DFT results

- Al3Fe4Ge (No. 123): PBEsol+SOC computed VBM–CBM gap 0.00 eV
- IrCr2 (No. 227): PBEsol+DMFT computed VBM–CBM gap 0.00 eV
- ordered Y2Se0.5Te2.5 (No. 12): HISS (remark: doubtful) computed VBM–CBM gap 0.55 eV
- Cu3Au-type Ni3Pt, ISPIN = 1: LDA computed VBM–CBM gap 0.00 eV
- ordered Ga0.75Al0.25Se0.75S0.25 (No. 156), +0.75% biaxial strain parallel to (0001): rSCAN computed VBM–CBM gap 1.47 eV
- Pt6CaB2 (No. 191), pressure: 3 GPa: rMS-RPBEl computed VBM–CBM gap 0.00 eV
- In4NP2As (No. 156): HSE06 computed VBM–CBM gap 0.00 eV
- WReS2Se2 (No. 6): TASK computed VBM–CBM gap 0.00 eV
- NiRh2Mo3 (No. 187): HSE06 computed VBM–CBM gap 0.00 eV
- In2Au4Ca (No. 139), -2% biaxial strain parallel to (100): TASK computed VBM–CBM gap 0.00 eV
- ordered Ba0.25Ca0.75Te (No. 65): DD-RSH-CAM computed VBM–CBM gap 2.54 eV
- NbSi2O6 (No. 162), +1.5% axial strain along [0001] at fixed cross-section: r2SCAN+rVV10 computed VBM–CBM gap 0.00 eV
- Al3Cu3SeS5 (P31m): HSE06 computed VBM–CBM gap 2.18 eV
- Cu4Al (R-3m), +5.4% shear strain between [0001] and [11-20]: WC computed VBM–CBM gap 0.00 eV
- Ti4Mo3 (Cm), +1% biaxial strain in the (010) plane: HSE12 computed VBM–CBM gap 0.00 eV
- HfCrF6 (No. 139), ISPIN = 1: r2SCAN computed VBM–CBM gap 0.00 eV